formula & space group & method & remark & theoretical k-mesh bandgap (can be wider than the actual bandgap, values under 0.1 eV given as 0) [eV] \\
\hline
Nb3Cr3C & Fd-3m & GGA-PBE & - & 0.00 \\
Ni$_9$Cd$_3$O$_{16}$ & C2 & r²SCAN & - & 0.00 \\
Mn2Ag5O6 & P-31m & PBE+U & - & 0.00 \\
LaNi3Ga2 & P-62m & GGA-PBE & - & 0.00 \\
K2MgVF7 & Imma & PBE+U & - & 2.56 \\
NaCr8O13 & R-3 & PBE+U & - & 0.00 \\
Mg$_{17}$NiZn$_{11}$ & Cm & GGA-PBE & - & 0.00 \\
Er$_3$V$_{11}$B$_4$ & P6/mmm & GGA-PBE & 4f levels left out & 0.00 \\
Cs$_4$Fe$_3$HgF$_{12}$ & R-3m & r²SCAN & - & 0.00 \\
LiV$_7$O$_{12}$ & C2/m & r²SCAN & - & 0.00 \\
Na$_4$VNi$_3$O$_8$ & R-3m & PBE+U & - & 0.00 \\
Zn$_2$Cr$_3$SbO$_8$ & C2/m & r²SCAN & - & 0.36 \\
ErNiPb & Pnma & GGA-PBE & 4f levels left out & 0.00 \\
Cs2Mn3O4 & C2/c & r²SCAN & - & 1.54 \\
GdAu4B & P6/mmm & PBE+U & - & 0.00 \\
DyTlVO$_4$ & P4/nmm & PBE+U & 4f levels left out & 0.39 \\
Be15Hf6Ni8 & Fm-3m & GGA-PBE & - & 0.00 \\
Li2V6TlO12 & P-3 & PBE+U & - & 0.00 \\
NaNiTiO4 & Imma & r²SCAN & - & 0.52 \\
Rb$_2$AgNiF$_6$ & Fm-3m & PBE+U & - & 0.00 \\
SrCo4O7 & C2/c & r²SCAN & - & 0.43 \\
NaCr$_4$AgO$_8$ & Pmmn & PBE+U & - & 0.28 \\
Ca$_5$V$_3$O$_{12}$ & P-1 & r²SCAN & - & 0.30 \\
Li$_2$EuSi$_6$O$_{14}$ & C2 & PBE+U & - & 2.22 \\
EuMo$_2$Fe$_{10}$ & Immm & PBE+U & - & 0.00 \\
Na$_3$CoB$_3$O$_7$ & P-1 & r²SCAN & - & 1.60 \\
Na$_2$Li$_4$V$_2$O$_7$ & C2 & r²SCAN & - & 0.71 \\
Ti3Fe3C & Fd-3m & GGA-PBE & - & 0.00 \\
NaMnSiO$_4$ & Pnma & PBE+U & - & 0.37 \\
WMo$_4$Re$_{12}$Mn$_{12}$ & I-43m & GGA-PBE & - & 0.00 \\
ErMn$_3$Ni$_4$O$_{12}$ & Im-3 & r²SCAN & 4f levels left out & 0.00 \\
Ba$_2$MnOF$_6$ & Cc & PBE+U & - & 0.94 \\